Calculated properties

- MgHfZr (space group #11), (2,2) superlattice: HSE06 hybrid DFT (remark: doubtful: it includes the strain energy of another functional's geometry) E_form 0.0 eV atom⁻¹
- ZrNi2SiGe (space group I4mm), 1 + 1 superlattice: r2SCAN meta-GGA E_form -0.7 eV atom⁻¹
- Nb2Pd (space group I4/mcm): SevenNet-l3i5 (machine-learned potential) E_form -0.1 eV atom⁻¹
- Pb3SnSe4 (space group #12): SevenNet-0 (machine-learned potential) E_form -0.5 eV atom⁻¹
- Hf2CoIrNi2Si6 (space group R3m), 2 + 2 superlattice: DFT (PBEsol) E_form -0.6 eV atom⁻¹
- Hf2CrZn (space group #123): DFT-LDA (remark: doubtful: it includes the strain energy of another functional's geometry) E_form 0.0 eV atom⁻¹
- CuHg2GaS4 (space group #121): GAM E_form -0.2 eV atom⁻¹
- MoWPt2Pd2 (space group #25), (1,1) superlattice: MACE-MPA-0 (machine-learned potential) E_form -0.3 eV atom⁻¹
- Na4SiGeO6 (space group #8), (1,1) superlattice: SOGGA E_form -2.1 eV atom⁻¹
- Ag2GeSTe2 (space group #36): PET-OMat-S (machine-learned potential) E_form -0.1 eV atom⁻¹
- SrNiCu2 (space group #160): r2SCAN meta-GGA E_form 0.0 eV atom⁻¹
- GaBiAl2O6 (space group #146), (1,1) superlattice: MACE-MPA-0 (machine-learned potential) E_form -2.3 eV atom⁻¹
- SrCaGe2N2 (space group #11), (2,2) superlattice: r2SCAN meta-GGA E_form -0.7 eV atom⁻¹
- Ag2SnAsSe4 (space group P1): MS1 (remark: doubtful: it includes the strain energy of another functional's geometry) E_form -0.1 eV atom⁻¹
- Rh2PtTi2Al2 (space group #11), (2,2) superlattice: MS2 (remark: doubtful: it includes the strain energy of another functional's geometry) E_form -0.8 eV atom⁻¹
- TiVB2 (space group #26), (2,2) superlattice: DFT (PBEsol) E_form -0.9 eV atom⁻¹
- TaVCo2Ni2Si6 (space group Pm), 2 + 2 superlattice: DFT (PBEsol) E_form -0.5 eV atom⁻¹
- BaNiS3 (space group #194): PET-OMat-S (machine-learned potential) E_form -0.9 eV atom⁻¹
- NbCo2 (space group #227): AM05 (remark: doubtful: it includes the strain energy of another functional's geometry) E_form -0.2 eV atom⁻¹; vs lab value: formation enthalpy = -13.7 kcal/mol (298 K)
- Ta2Cr3Co (space group #166): HSE06 hybrid DFT (remark: doubtful) E_form 0.4 eV atom⁻¹
- Hf2Ru (space group #123): vdW-DF-cx (remark: doubtful: it includes the strain energy of another functional's geometry) E_form -0.5 eV atom⁻¹
- Nb4MoCo3 (space group P4/mmm): DFT (PBEsol) E_form -0.1 eV atom⁻¹
- Pt2In3 (space group #164): r2SCAN meta-GGA E_form -0.6 eV atom⁻¹
- Ta4W2TiAl (space group #123), (1,1) superlattice: r²SCAN+SOC E_form -0.1 eV atom⁻¹